crystal & space group & system & method & remark & result \\
\hline
Sr4Cd4SiGe3 & I4mm & - & SevenNet-0 (machine-learned potential) & without LO-TO splitting & top zone-centre optical mode 187 1/cm \\
W2InGaO8 & Imm2 & at 1.5 GPa & DFT-HSE06 & - & cell volume per atom 11.2 A^3/atom \\
Y2Zr4Pt5Rh & I4/mmm & - & PET-MAD-S 1.6 (machine-learned potential) & - & Θ_D (elastic) 187.8 K \\
NiAs-type PtSn & - & +1.6% biaxial strain in the (11-20) plane & DFT-PBEsol & - & lowest Γ-point phonon frequency excluding acoustic modes (imaginary reported as negative) 74.23 1/cm \\